Calculated properties

Formula; Symmetry; Case; Theory; Result
ScZnAlO4; R3m; (11-20) surface, 6.4 Å film; MACE-MPA-0 (machine-learned potential); γ_surf 1.1 J/m2
ordered InSe₀.₅S₀.₅; R3m; -; PBE+D3(BJ); "cell length a 3.957 Å; c-axis lattice parameter 24.51 Å; crystallographic density Dx 5.105 g/cc; average nearest-neighbour interatomic distance 2.598 Å; mean interlayer distance 8.170 Å"
SnGeSi₂O₈; C2; -; DFT-PBEsol; electron band mass 0.60 m_0
Al₃As₂Sb; I4̄m2; -; DFT-r2SCAN; V/N 25 Å³ per atom